DFT results

Q: What does r2SCAN meta-GGA give for a (01-11)-oriented surface of AuCuTbAs2 (P3m1, No. 156)?
A: The γ_surf is 0.5 J/m2.